Calculated properties

formula & space group & functional & result & measured \\
\hline
alpha-gallium germanium telluride & - & r2SCAN+rVV10 & density 5.40 g/cm³; energy above competing phases -3 meV/atom; cohesive energy 3.48 eV/atom & density = 5.3 g/cm³ (rhombohedral, directly measured, below X-ray density) \\
Rb₂Br₃ClF₂ & No. 129 & r2SCAN & density 3.47 g/cm³; energy above competing phases 8 meV/atom; cohesive energy 2.57 eV/atom & - \\
NaSnTeI & Pmm2 & r2SCAN+rVV10 & density 5.05 g/cm³; energy above competing phases 17 meV/atom; cohesive energy 3.00 eV/atom & - \\
CsCdSb(SO₄)₃ & No. 173 & PBEsol & density 3.64 g/cm³ & - \\
Cs₂NaAsBr₆ & No. 225 & r2SCAN+rVV10 & density 4.22 g/cm³; energy above competing phases 25 meV/atom; cohesive energy 2.87 eV/atom & - \\
L11 PtCu & - & r2SCAN & density 15.77 g/cm³; energy above competing phases -24 meV/atom; cohesive energy 4.97 eV/atom; states at Fermi level 0.38 per eV per atom & PtCu (hongshiite, R-3m): density = 15.75 g/cm³ \\
lithium barium telluride (Li₂BaTe₂) & No. 139 & r2SCAN & density 4.70 g/cm³; energy above competing phases 39 meV/atom; cohesive energy 3.47 eV/atom & - \\
TmRh3B2 & P6/mmm & r2SCAN & density 10.72 g/cm³; energy above competing phases 3 meV/atom; states at Fermi level 0.36 per eV per atom & - \\